- HfZr3C2 (space group P-3m1): r2SCAN crystallographic density Dx 7.69 g/cm3, energy above the lowest-energy combination of other phases 53 meV atom⁻¹, cohesive energy per atom 7.14 eV per atom, total DOS at the Fermi energy 0.55 per eV per atom
- In2SbTe (space group P4/mmm): r2SCAN+rVV10 crystallographic density Dx 6.98 g/cm3, energy above the lowest-energy combination of other phases 67 meV atom⁻¹, cohesive energy per atom 2.90 eV per atom, total DOS at the Fermi energy 0.30 per eV per atom
- RhGeS (space group P2_1/c): r2SCAN crystallographic density Dx 6.97 g/cm3, energy above the lowest-energy combination of other phases 35 meV atom⁻¹, cohesive energy per atom 4.65 eV per atom
- TiGaAl2 (space group P4/mmm): r2SCAN crystallographic density Dx 4.66 g/cm3, energy above the lowest-energy combination of other phases 48 meV atom⁻¹, cohesive energy per atom 4.07 eV per atom, total DOS at the Fermi energy 0.56 per eV per atom
- Be2Si2As3P (space group C2): r2SCAN crystallographic density Dx 3.73 g/cm3, energy above the lowest-energy combination of other phases 4 meV atom⁻¹, cohesive energy per atom 3.95 eV per atom
- BaZnIn (space group C2/m): r2SCAN crystallographic density Dx 5.95 g/cm3, energy above the lowest-energy combination of other phases 54 meV atom⁻¹, cohesive energy per atom 2.38 eV per atom, total DOS at the Fermi energy 0.79 per eV per atom
- yttrium oxyselenide (Y2O2Se) (space group I4/mmm): r2SCAN+rVV10 crystallographic density Dx 5.51 g/cm3, energy above the lowest-energy combination of other phases 45 meV atom⁻¹, cohesive energy per atom 6.84 eV per atom
- Tl2InGaTe4 (space group I-42m): r2SCAN+rVV10 crystallographic density Dx 7.21 g/cm3, cohesive energy per atom 3.01 eV per atom
- GaRuO4 (space group P2_1/c): r2SCAN crystallographic density Dx 6.28 g/cm3, energy above the lowest-energy combination of other phases 5 meV atom⁻¹, cohesive energy per atom 4.86 eV per atom
- CuMg2InS4 (space group Pmn2_1): r2SCAN crystallographic density Dx 3.35 g/cm3, energy above the lowest-energy combination of other phases 29 meV atom⁻¹
- zinc telluride (ZnTe): PBEsol crystallographic density Dx 5.74 g/cm3, energy above the lowest-energy combination of other phases -293 meV atom⁻¹; vs measured: density = 5.7 g/cm³ (zincblende)
- Zn2SnSe4 (space group I-42m): r2SCAN crystallographic density Dx 5.19 g/cm3, energy above the lowest-energy combination of other phases 19 meV atom⁻¹, cohesive energy per atom 2.97 eV per atom